{"formula": "non-crystalline In–Ga–Zn oxide with [In]:[Ga]:[Zn] = 1:3:2", "case": "O atom (neighbours Ga at 1.93 Å (which has 3 O), Ga at 1.97 Å (4 O), Zn at 2.10 Å (5 O), In at 2.27 Å (5 O); 2.87 Å from the defect) at an O vacancy (charge 0; the missing O was bonded to 2 Ga and 1 Zn; nearest metals Ga at 1.5 Å, Ga at 1.5 Å, Zn at 2.0 Å, Ga at 2.9 Å and Zn at 3.5 Å), 1 eV broadening, energy scale calibrated to ZnO's measured peak", "xc": "r²SCAN with a full core hole", "remark": "such values missed their lab check; a learned potential made the glass", "X-ray absorption onset E_onset at the O K edge (0.25 Mb criterion) [eV]": 532.12, "center of gravity of the O K-edge absorption from 528 to 548 eV [eV]": 538.33, "O K-edge NEXAFS peak position (1st of 3) [eV]": 534.9, "photon energy of O K-edge absorption peak 2 of 3 [eV]": 536.6, "oxygen K-edge NEXAFS peak position (3rd peak out of 3) [eV]": 538.7}
{"formula": "amorphous Ga-Zn mixed oxide with a molar Ga-to-Zn ratio of 5:1", "case": "O atom (neighbours Ga at 1.85 Å (which has 4 O), Ga at 1.85 Å (4 O), Zn at 1.99 Å (5 O)), defect-free, quenched sample 6, 1 eV broadening, energy scale calibrated to ZnO's measured peak", "xc": "r²SCAN with a full core hole", "remark": "such values missed their lab check; a learned potential made the glass", "X-ray absorption onset E_onset at the O K edge (0.25 Mb criterion) [eV]": 532.75, "center of gravity of the O K-edge absorption from 528 to 548 eV [eV]": 538.84, "O K-edge NEXAFS peak position (1st of 3) [eV]": 534.3, "photon energy of O K-edge absorption peak 2 of 3 [eV]": 538.3, "oxygen K-edge NEXAFS peak position (3rd peak out of 3) [eV]": 544.6}
{"formula": "amorphous In-Zn oxide (In:Zn = 1:5)", "case": "O atom (neighbours Zn at 2.00 Å (which has 4 O), Zn at 2.11 Å (4 O), In at 2.15 Å (6 O), In at 2.21 Å (5 O)), defect-free, quenched sample 5, 1 eV broadening, energy scale calibrated to ZnO's measured peak", "xc": "r²SCAN with half a core hole", "remark": "such values missed their lab check; a learned potential made the glass", "X-ray absorption onset E_onset at the O K edge (0.25 Mb criterion) [eV]": 531.14, "center of gravity of the O K-edge absorption from 528 to 548 eV [eV]": 538.35, "O K-edge NEXAFS peak position (1st of 3) [eV]": 533.2, "photon energy of O K-edge absorption peak 2 of 3 [eV]": 535.0, "oxygen K-edge NEXAFS peak position (3rd peak out of 3) [eV]": 538.5}
{"formula": "amorphous In-Zn mixed oxide with a molar In-to-Zn ratio of 2:1", "case": "O atom (neighbours In at 2.11 Å (which has 5 O), In at 2.13 Å (5 O), In at 2.32 Å (5 O), In at 2.33 Å (6 O)), defect-free, quenched sample 3, 1 eV broadening, energy scale calibrated to ZnO's measured peak", "xc": "r²SCAN with a full core hole", "remark": "such values missed their lab check; a learned potential made the glass", "X-ray absorption onset E_onset at the O K edge (0.25 Mb criterion) [eV]": 531.58, "center of gravity of the O K-edge absorption from 528 to 548 eV [eV]": 538.06, "energy position E_max of the only O K-edge XAS maximum [eV]": 533.3}
{"formula": "non-crystalline In–Ga–Zn oxide with [In]:[Ga]:[Zn] = 1:1:2", "case": "O atom (neighbours Zn at 1.89 Å (which has 4 O), Zn at 1.91 Å (4 O), In at 2.13 Å (6 O)), defect-free, quenched sample 8, 1 eV broadening, energy scale calibrated to ZnO's measured peak", "xc": "r²SCAN with a full core hole", "remark": "such values missed their lab check; a learned potential made the glass", "X-ray absorption onset E_onset at the O K edge (0.25 Mb criterion) [eV]": 531.82, "center of gravity of the O K-edge absorption from 528 to 548 eV [eV]": 538.26, "O K-edge NEXAFS peak position (1st of 2) [eV]": 533.7, "photon energy of O K-edge absorption peak 2 of 2 [eV]": 537.1}
{"formula": "amorphous Ga-Zn mixed oxide with a molar Ga-to-Zn ratio of 1:5", "case": "O atom (neighbours Ga at 1.78 Å (which has 4 O), Ga at 1.83 Å (4 O), Zn at 2.00 Å (4 O)), defect-free, quenched sample 1, 1 eV broadening, energy scale calibrated to ZnO's measured peak", "xc": "r²SCAN with a full core hole", "remark": "such values missed their lab check; a learned potential made the glass", "X-ray absorption onset E_onset at the O K edge (0.25 Mb criterion) [eV]": 532.45, "center of gravity of the O K-edge absorption from 528 to 548 eV [eV]": 538.97, "O K-edge NEXAFS peak position (1st of 3) [eV]": 536.7, "photon energy of O K-edge absorption peak 2 of 3 [eV]": 541.0, "oxygen K-edge NEXAFS peak position (3rd peak out of 3) [eV]": 544.7}
{"formula": "glassy In2O3", "case": "O atom (of those within 4 Å) whose 1s level changes most at an O vacancy (charge +2)", "xc": "r²SCAN with a full core hole", "remark": "such values missed their lab check; a learned potential made the glass; some sites aren't minima in HSE06; some sites include a lasting rearrangement of the glass", "29-site average of the O K-shell photoabsorption threshold Eth (0.25 Mb crossing, 1 eV smearing, calibrated to the experimental ZnO peak position) [eV]": 531.21, "O K-edge XANES onset energy (minimum across 29 sites, 0.25 Mb cross-section criterion, 1 eV broadening, energy scale aligned with the measured ZnO peak) [eV]": 530.61, "photon energy at which the O K-edge absorption cross-section rises to 0.25 Mb (highest of 29 sites, 1 eV broadening, calibrated on the experimental ZnO peak) [eV]": 532.05, "1σ spread in the O K-edge onset energy across 29 sites [eV]": 0.36, "mean O K-edge absorption onset over the 17 sites bonded to 3 In (cross-section threshold 0.25 Mb, 1 eV broadening, calibrated to the measured ZnO peak) [eV]": 531.13, "mean O K-edge absorption onset over the 11 sites bonded to 4 In (cross-section threshold 0.25 Mb, 1 eV broadening, calibrated to the measured ZnO peak) [eV]": 531.30}
{"formula": "amorphous In-Ga mixed oxide with a molar In-to-Ga ratio of 1:5", "case": "O atom (neighbours Ga at 1.86 Å (which has 4 O), Ga at 1.90 Å (4 O), Ga at 1.92 Å (4 O); 3.82 Å from the defect) at an O vacancy (charge +2; the missing O was bonded to 1 In and 2 Ga; nearest metals In at 1.9 Å, Ga at 2.0 Å, Ga at 2.6 Å, Ga at 2.7 Å and In at 3.3 Å), 1 eV broadening, energy scale calibrated to ZnO's measured peak", "xc": "LAK with a full core hole on r²SCAN geometries", "remark": "such values missed their lab check; a learned potential made the glass; includes a lasting rearrangement of the glass", "X-ray absorption onset E_onset at the O K edge (0.25 Mb criterion) [eV]": 533.38, "center of gravity of the O K-edge absorption from 528 to 548 eV [eV]": 538.63, "O K-edge NEXAFS peak position (1st of 2) [eV]": 535.8, "photon energy of O K-edge absorption peak 2 of 2 [eV]": 539.1}
{"formula": "non-crystalline In–Ga–Zn oxide with [In]:[Ga]:[Zn] = 3:1:1", "case": "O atom (neighbours Ga at 1.90 Å (which has 4 O), In at 2.15 Å (5 O), In at 2.32 Å (6 O), In at 2.32 Å (6 O); 2.04 Å from the defect) at an O vacancy (charge +2; the missing O was bonded to 2 In and 1 Ga; nearest metals Ga at 1.8 Å, In at 2.0 Å, In at 2.5 Å, In at 3.4 Å and Zn at 3.5 Å), 1 eV broadening, energy scale calibrated to ZnO's measured peak", "xc": "r²SCAN with a full core hole", "remark": "such values missed their lab check; a learned potential made the glass; includes a lasting rearrangement of the glass", "X-ray absorption onset E_onset at the O K edge (0.25 Mb criterion) [eV]": 531.93, "center of gravity of the O K-edge absorption from 528 to 548 eV [eV]": 538.30, "O K-edge NEXAFS peak position (1st of 3) [eV]": 534.0, "photon energy of O K-edge absorption peak 2 of 3 [eV]": 538.8, "oxygen K-edge NEXAFS peak position (3rd peak out of 3) [eV]": 544.2}
{"formula": "non-crystalline In–Ga–Zn oxide with [In]:[Ga]:[Zn] = 1:4:1", "case": "O atom (neighbours Ga at 1.84 Å (which has 4 O), Zn at 1.99 Å (4 O), In at 2.11 Å (6 O); 2.58 Å from the defect) at an O vacancy (charge 0; the missing O was bonded to 2 Ga and 1 Zn; nearest metals Ga at 1.5 Å, Ga at 1.6 Å, Zn at 2.2 Å, Zn at 3.6 Å and Zn at 3.6 Å), 1 eV broadening, energy scale calibrated to ZnO's measured peak", "xc": "r²SCAN with a full core hole", "remark": "such values missed their lab check; a learned potential made the glass", "X-ray absorption onset E_onset at the O K edge (0.25 Mb criterion) [eV]": 531.89, "center of gravity of the O K-edge absorption from 528 to 548 eV [eV]": 538.55, "O K-edge NEXAFS peak position (1st of 4) [eV]": 533.6, "photon energy of O K-edge absorption peak 2 of 4 [eV]": 536.4, "oxygen K-edge NEXAFS peak position (3rd peak out of 4) [eV]": 539.9, "O K-edge NEXAFS peak position (4th of 4) [eV]": 544.0}
{"formula": "amorphous InGaZnO4 (cooled at 3 K/ps)", "case": "O atom (neighbours Ga at 1.88 Å (which has 4 O), Ga at 2.03 Å (5 O), In at 2.12 Å (5 O); 2.09 Å from the defect) at an O vacancy (charge +2; the missing O was bonded to 1 In, 1 Ga and 2 Zn; nearest metals Ga at 1.9 Å, In at 2.1 Å, Zn at 2.5 Å, Zn at 2.5 Å and In at 3.7 Å), 1 eV broadening, energy scale calibrated to ZnO's measured peak", "xc": "r²SCAN with a full core hole", "remark": "such values missed their lab check; a learned potential made the glass", "X-ray absorption onset E_onset at the O K edge (0.25 Mb criterion) [eV]": 531.72, "center of gravity of the O K-edge absorption from 528 to 548 eV [eV]": 538.76, "O K-edge NEXAFS peak position (1st of 2) [eV]": 533.7, "photon energy of O K-edge absorption peak 2 of 2 [eV]": 543.0}
{"formula": "amorphous Ga-Zn mixed oxide with a molar Ga-to-Zn ratio of 1:2", "case": "O atom (neighbours Ga at 1.86 Å (which has 4 O), Zn at 1.95 Å (4 O), Ga at 2.12 Å (5 O), Zn at 2.15 Å (4 O)), defect-free, quenched sample 1, 1 eV broadening, energy scale calibrated to ZnO's measured peak", "xc": "LAK with a full core hole on r²SCAN geometries", "remark": "such values missed their lab check; a learned potential made the glass", "X-ray absorption onset E_onset at the O K edge (0.25 Mb criterion) [eV]": 532.50, "center of gravity of the O K-edge absorption from 528 to 548 eV [eV]": 538.93, "O K-edge NEXAFS peak position (1st of 2) [eV]": 534.6, "photon energy of O K-edge absorption peak 2 of 2 [eV]": 541.5}
{"formula": "non-crystalline In–Ga–Zn oxide with [In]:[Ga]:[Zn] = 10:1:1", "case": "O atom (neighbours Ga at 1.91 Å (which has 5 O), Zn at 2.05 Å (5 O), In at 2.31 Å (6 O), In at 2.57 Å (6 O)), defect-free, quenched sample 7, rearranged to a lower form, 1 eV broadening, energy scale calibrated to ZnO's measured peak", "xc": "r²SCAN with a full core hole", "remark": "such values missed their lab check; a learned potential made the glass", "X-ray absorption onset E_onset at the O K edge (0.25 Mb criterion) [eV]": 531.69, "center of gravity of the O K-edge absorption from 528 to 548 eV [eV]": 538.29, "O K-edge NEXAFS peak position (1st of 3) [eV]": 533.5, "photon energy of O K-edge absorption peak 2 of 3 [eV]": 537.9, "oxygen K-edge NEXAFS peak position (3rd peak out of 3) [eV]": 546.5}